{"formula": "Hf2Se3Te", "sg": "P3m1, trigonal", "case": "under uniaxial strain of -2.25% in the [1-100] direction", "xc": "rVV10", "density of states within about 0.2 eV of the Fermi level [states/eV per atom]": 0.205, "energy relative to the unstrained cell [meV/atom]": 3.844, "uniaxial stress, positive in tension [GPa]": -1.919}
{"formula": "WC-type HfS", "sg": "P-6m2", "case": "-2.4% biaxial strain in the (11-20) plane", "xc": "mBEEF", "density of states within about 0.2 eV of the Fermi level [states/eV per atom]": 0.056, "energy relative to the unstrained cell [meV/atom]": 18.67, "mean in-plane stress, positive in tension [GPa]": -7.604}